We ran rev-vdW-DF2 on Mo(CH3C(CH2)(CH3)N)((CH3)3CN)(N(CH3)2)2 adsorbed on Mo/Si-terminated tetragonal MoSi2(110) and found that its shortest Mo–Si bond length between adsorbate and surface is 2.56 Å, its shortest Mo_ads–Mo_surf distance is 2.96 Å, its shortest C–Si bond length between adsorbate and surface is 1.95 Å, its shortest C–Mo bond length between adsorbate and surface is 2.59 Å, its shortest H–Mo bond length between adsorbate and surface is 2.01 Å and its shortest N–Si bond length between adsorbate and surface is 1.87 Å.